Calculated properties

* orthorhombic V₁₃W₃ (space group Amm2, No. 38): r2SCAN length of lattice vector a 6.056 Å, lattice constant b 8.443 Å, unit-cell parameter c 8.616 Å
* CrCuAl2 (space group P4/mmm), neutral Cu-on-Al antisite, 32-atom cell: PBEsol+DMFT largest lasting magnetic moment of any d shell in the paramagnetic regime 2.089 μB, largest instantaneous d-electron local moment 2.760 μB
* hexagonal YRuP (space group P6̄2m, No. 189): LDA average DOS within approximately ±0.4 eV of the Fermi level 0.357 states/eV per atom
* cubic Fr₂NaInF₆ (space group Fm3̄m, No. 225): HISS calculated band gap 8.26 eV